Simulation summary

oxidation by aqueous H₂O₂ of the Si–Si bond in silicon modeled as a Si(OH)F₂–SiH₃ cluster, with 3 extra water molecules treated explicitly, 1 mol L⁻¹ etchant, oxidation via a multistep mechanism by DLPNO-CCSD(T)/CBS//B3LYP-D4 plus ωB97M-V/SMD solvation (remark: this method missed its lab check) -> Gibbs energy barrier at 25 °C (largest rise from the reactants or any minimum reached first) 78.7 kJ/mol, log10 of the Eyring rate per bond in s⁻¹ (25 °C, 1 mol/L of etchant) -1.0
water-induced Ga–P bond scission in aqueous Ga(OH)₂(H₂O)-PH₂ (a molecular model of GaP), 6 extra explicit H2O, pure water, hydrolysis reaction by PBE0-D3(BJ)/SMD//B3LYP-D4 (remark: this method missed its lab check; the metal has fewer neighbors than in many solids, so may react far more easily than its film; the metal may hold too few waters; ωB97M-V's barriers on metals are below measured ones) -> Gibbs energy barrier at 25 °C (largest rise from the reactants or any minimum reached first) 55.0 kJ/mol, log10 of the Eyring rate per bond in s⁻¹ (25 °C, in pure water) 3.2